Simulation summary

BiTlF6 (Fm-3m) by GLLB-SC (remark: doubtful: the differences between the cells may be largely numerical noise or rounding) → m$_{h}$* (harmonic average over directions) 0.836 m₀
B2 LaSb by MS0 → DOS within ~0.2 eV of E$_{F}$ 0.640 states/eV per atom, average band velocity magnitude at E$_{F}$ 3.833 10⁵ m/s
monoclinic HfSnPt$_{2}$Te$_{8}$ (C2/m) by MS1 (remark: doubtful: it includes the strain energy of another functional's geometry) → formation enthalpy -0.45 eV per atom
tetragonal Mn$_{3}$Co$_{4}$Ge (P4/mmm) by WC → net magnetic moment μ 1.64 Bohr magnetons per atom